First-principles data

According to r²SCAN, an interstitial O atom neighboring Ga substituting for Si in 4H-SiC [P63mc] (4H host, defect with charge 0 and Cs point-group symmetry) has an oxygen–carbon bond distance in the defect center of 1.363 Å and a net spin magnetic moment of 1 μ_B.

According to r2SCAN+rVV10, an O atom (in a molecule with no bond to the surface; bonded to C; one of 3 alike) of intact adsorbed tricarbonyl(2,3-dimethylbutadiene)ruthenium on OH-terminated amorphous Al2O3 (7.2 OH nm⁻²) (θ = 0.90 nm⁻²) (remark: one small patch, and a learned potential made the glass; the surface is metastable, as it has a lower form) has an O-C bond distance of 1.14 Å and a height h above the top non-H atom of the adsorbate-free slab of 4.2 Å.

At the r2SCAN+rVV10 level, an O atom (in C4H8O; bonded to C, and to Ti of the surface; accepting an H bond from O) of reacted butanal (turned into C4H9O2 (with OH from the slab, on Ti)) on hydroxylated anatase TiO2(001), with 4.7 terminal OH per nm² (coverage 0.78 per nm²) (remark: the real surface's full reconstruction is left out; other products may be lower) shows an O-C bond distance of 1.42 Å, an O–Ti bond length to the surface of 1.83 Å, a H···acceptor distance of the hydrogen bond accepted from O of 1.65 Å and a height h above the top non-H atom of the adsorbate-free slab of 0.0 Å.

At the r2SCAN+rVV10 level, an O atom (in C5HF6O2; bonded to C; accepting an H bond from O) of reacted hexafluoroacetylacetone (enol) (split into C5HF6O2 (on Hf) and H (on O)) on aminated m-HfO2(001) with 3.8 bridging NH2/nm² and 3.8 bridging OH/nm² (θ = 0.95 nm⁻²) (remark: the surface is metastable, as it has a lower form; other products may be lower) shows an O-C bond distance of 1.24 Å, a H···acceptor distance of the hydrogen bond accepted from O of 1.54 Å and a height h above the top non-H atom of the adsorbate-free slab of 2.0 Å.